r2SCAN meta-GGA predicts that Al2SnSe (I-42d) (+3% biaxial strain in the (110) plane, other dimensions held) has a lowest Γ-point phonon frequency excluding acoustic modes (imaginary reported as negative) of 75.99 cm^-1. rigid-ion Morse (force field) predicts that Mg2ZnO3 (Cc) has a volume per atom of 12 A^3/atom. BEEF-vdW gives hexagonal PtSrSb (#194) a volume per atom of 28 A^3/atom. r2SCAN meta-GGA gives epsilon-SnCu<sub>3</sub> (#59) ((001) biaxial strain, ε = -0.8%) a density of states N(E) averaged over approximately E<sub>F</sub> ± 0.2 eV of 0.257 states/eV per atom, an energy relative to the unstrained structure of 0.957 meV per atom and an average in-plane stress (σ<sub>xx</sub> + σ<sub>yy</sub>)/2 (tensile > 0) of -1.218 GPa. B1WC gives orthorhombic Hf<sub>2</sub>PbCaO<sub>6</sub> (#44) (+3% biaxial strain parallel to (100), zero out-of-plane strain) a calculated lowest direct band-gap energy E<sub>dir</sub> of 4.529 eV. HSE06 hybrid DFT gives Ba2ZnPb (Fm-3m) a formation energy per atom of -0.5 eV/atom. r2SCAN meta-GGA gives Ag2SrCdCl6 (R3) a calculated bandgap energy of 2.7 eV. DFT (PBEsol) predicts that monoclinic Cu<sub>2</sub>CdGeTeSe<sub>3</sub> (#8) (same cell size and shape as MgCu<sub>2</sub>GeTeSe<sub>3</sub>) has a lowest Γ-point phonon frequency excluding acoustic modes (imaginary reported as negative) of 40.97 cm^-1. r2SCAN+D3(BJ)-ATM gives tetragonal W<sub>5</sub>TiSi<sub>4</sub> (#123) a formation energy per atom of 0.1 eV/atom. r2SCAN meta-GGA predicts that BaCdB2O5 (#5) (on the lattice of BaMgB2O5) (remark: without LO-TO splitting) has a highest optical phonon frequency at Γ of 1346 cm^-1. PET-OMAD-S+D3(BJ) (machine-learned potential) gives hexagonal Bi<sub>2</sub>AgBa<sub>2</sub>Li (#187) a lowest Γ-point phonon frequency excluding acoustic modes (imaginary reported as negative) of 30.04 cm^-1. DFT (PBEsol) gives hexagonal MgYB<sub>4</sub> (#191) (superlattice, 2/2 stacking) a basal-plane ρ<sub>e</sub>-ph at room temperature of 18.33 uOhm cm, a phonon-limited resistivity along the c axis at room temperature of 51.70 uOhm cm, an electron-phonon interaction constant lambda of 0.523 and a mean free path l<sub>e</sub> of conduction electrons at room temperature of 7.000 nm.